Al3GaSb2As2 [Amm2, orthorhombic] was studied in LDA (remark: doubtful: it includes the strain energy of another functional's geometry), where its energy of mixing from Al2SbAs and Ga2SbAs in the Cmmm structure equals 5.580 meV/atom.